Simulation summary

Task: estimate the TASK result for C on O's site with added H near the interface of amorphous Al2O3 on amorphous InGaZn4O7 (6.6 Å into the amorphous InGaZn4O7 from interface 1) (remark: one site in one model; the glass itself may hold the carrier; the passivant doesn't stay bonded at the defect; includes a wider rearrangement of the stack; the same calculation in HSE06 missed its lab check).
Answer: thermodynamic transition level ε(+3/-1) relative to the valence band maximum of amorphous InGaZn₄O₇ 1.36 eV